an O vacancy near the interface of amorphous Al2O3 on amorphous In3GaZn2O8, 2.0 Å into the amorphous Al2O3 from interface 1, at a site bonded to 2 Al + 1 In / HSE (remark: one site in one model; a metastable level; includes a wider rearrangement of the stack; not converged with the cell's size; this method missed its lab check; includes rebonding) / vertical CTL (+1 → 0) referenced to the VBM of a-In₃GaZn₂O₈: 2.96 eV / reorganisation energy released in charge state 0 after vertical charge transition from +1: 0.76 eV / vertical CTL (0 → +1) referenced to the VBM of a-In₃GaZn₂O₈: 0.95 eV / reorganisation energy released in charge state +1 after vertical charge transition from 0: 1.26 eV / ΔQ = (Σ mi ΔR_i²)^½ between charge states +1 and 0: 4.2 amu^½ Å
near-interface oxygen vacancy in a-HfO₂/a-In₃GaZn₂O₈, d = 0.4 Å from interface 1 into a-HfO₂, first shell 2 Hf / 1 In / 1 Zn / HSE (remark: one site in one model; one charge is only metastable; includes a wider rearrangement of the stack; not converged with the cell's size; a lower structure may be missing; this method missed its lab check; includes rebonding) / vertical CTL (+1 → +2) referenced to the VBM of a-In₃GaZn₂O₈: 0.63 eV / reorganisation energy released in charge state +2 after vertical charge transition from +1: 1.88 eV / ΔQ = (Σ mi ΔR_i²)^½ between charge states +2 and +1: 29.0 amu^½ Å